Within HSE06@PBE, the (11-20) face of ordered In0.75Al0.25P (No. 156) (slab thickness = 8.1 Å) is found to have an ionization potential of 5.9 eV.
When bulk Sb2Te3 (R-3m) is measured, the band gap is 0.3 eV (300 K). An atomically thin sheet of Sb2Te3 (No. 166) (2 ML) was studied in r2SCAN meta-GGA, where its theoretical E_gap equals 0.5 eV.
MgLu (No. 187) was studied in PET-MAD-S 1.6 (machine-learned potential), where its ΔHf equals 0.1 eV/atom.
K2NaLiAu4S4 (No. 44) was studied in AM05, where its theoretical E_gap equals 2.1 eV.
The (100) face of InAl2As3 (No. 119) (slab thickness = 4.1 Å) was studied in revPBE, where its EA equals 3.4 eV.
Measurements on GaAs (zinc-blende, F-43m) find a surface energy of 0.86 J/m² ((110) face). The (110) face of SC16 GaAs (No. 205) (slab thickness = 9.7 Å) was studied in PET-OMAD-S+D3(BJ) (machine-learned potential), where its surface energy per unit area equals 1.0 J/m^2.
Within LDA (VWN), a (110) film of Al (about 10 Å thick, with Cu for the outermost Al) is found to have a theoretical E_gap of 0.0 eV.
Within DFT (PBEsol), Vac_N^{0} (site 1 of 5) in ordered In0.4Ga0.6N (No. 160) (supercell of 30 atoms) (remark: doubtful: the moment doesn't fit the electron count, so bands are partly filled on this k-mesh) is found to have a total magnetic moment per cell of 0.645 μB and a maximum local spin moment of 0.069 μB.